Simulation summary

[DFT (r2SCAN)] Ti2MnGa (P4/mmm): V/N = 14 Å³/atom